Computed values

Sc4CSeS2 (I4/mmm) by BEEF-vdW => calculated E<sub>g</sub> 0.00 eV